HSE06 ΔSCF on r2SCAN geometries run on cuprous oxide (Cu2O) (Pn-3m, #224), zinc–sodium complex (ZnCu–NaCu), charge -1, atom: Na with 4 O at 2.16 to 2.48 Å, part of the defect (remark: such values missed their lab check, which had only other elements) finished: Na 1s core-level binding energy shift relative to substitutional Na on the Cu site in charge state 0 = -0.87 eV